First-principles data

Ti at the Σ3 (111)[1-10] symmetric tilt grain boundary in bcc Mo, 1.45 solute atoms per nm²
functional: RPBE
remark: the same calculation in r2SCAN missed its lab check; the solute's site lies off the boundary plane
lowest segregation energy E_seg,min with respect to the most stable solute site in bulk Mo (negative if bound): 0.13 eV